Calculated properties

1. ordered Sn0.5Ge0.5Pb2 in Cm: r²SCAN min. Pb–1NN distance 2.749 Å, longest Pb bond length in the first coordination shell 3.016 Å